- Ge5Si2C in Cmm2, #35, B incorporated on the C sublattice, 1/4 substitution: PBEsol (remark: doubtful) density of states within about 0.4 eV of the Fermi level 0.219 states/eV per atom
- V3Cr5 in Im-3m: MACE-MPA-0 (machine-learned potential) shear modulus (Hill average) 98.82 GPa, Young's modulus (Hill average) 260.9 GPa, elastic constant C11 457.9 GPa, elastic constant C12 133.1 GPa, elastic constant C44 70.02 GPa, highest zone-centre vibration of the computed cell 335.2 cm⁻¹
- SrCu3Ge2 in P63/mmc: r2SCAN density of states within about 0.4 eV of the Fermi level 0.379 states/eV per atom
- Nb6O in C2/m, neutral O vacancy, 28-atom cell: PBEsol density of states within about 0.4 eV of the Fermi level 0.878 states/eV per atom
- HfZr3S4Se4 in P3, #143, Sb incorporated on the S sublattice (next to 1 Hf and 2 Zr), 1/12 substitution: LDA (remark: doubtful) net spin moment of the cell 0.027 μB, largest spin moment on one atom 0.004 μB
- AlNbO4 in P2, #3, F incorporated on the O sublattice (site 4 of 6), 1/24 substitution: DSH (remark: doubtful) calculated widest gap near the Fermi level 4.217 eV
- Ti3MoAl2 in P-3m1, #164: r2SCAN formation energy -0.43 eV per atom
- Rh3Ga in Pm-3m, #221, (111) face, 13.1 Å thick layer: r2SCAN+SOC surface energy 1.64 J/m²